First-principles data

When the Te$_\text{O}$ defect in bixbyite indium oxide in Ia$\bar{3}$, No. 206 (charge +1, spin 1/2, about C1 symmetry, nucleus: In with 5 O at 2.08 to 2.28 Å and 1 Te at 3.06 Å, 3.06 Å from the atom with the most spin) is calculated with r2SCAN on HSE06 geometries (remark: this charge is never the stable one; the isotropic part lacks core polarization), the A$_{iso}$(¹¹⁵In) is 565 MHz and the b(¹¹⁵In) (A∥ = a + 2b) is 23.5 MHz.